monoclinic PtBaAs2 (P2/m) by DFT (LDA) → near-Fermi-level density of states (DOS, window half-width ≈ 0.2 eV) 0.133 states/eV per atom
tetragonal NiRh2ZnC (P4/mmm) by hybrid DFT (HSE06) → near-Fermi-level density of states (DOS, window half-width ≈ 0.2 eV) 0.085 states/eV per atom, Voigt–Reuss–Hill shear modulus 102.8 GPa, VRH Young's modulus 269.2 GPa, second-order elastic constant C11 433.5 GPa, second-order elastic constant C12 165.8 GPa, second-order elastic constant C13 137.5 GPa
trigonal Ga2Ni3Mn (P-3m1), biaxially strained by -1.5% in the (0001) plane by r2SCAN+rVV10 → magnetic moment per atom 0.8 μB/atom
Al7P2As3Sb2 (R3m) by PET-OMAD-S+D3(BJ) (machine-learned potential) → second-order elastic constant C44 30.01 GPa, Hill-averaged Poisson ratio 0.296, hardness (Vickers, empirical estimate) 4.962 GPa, longitudinal sound velocity vl (polycrystalline) 5.536 km/s, vt (polycrystal) 2.982 km/s, θD from the mean sound velocity 348.1 K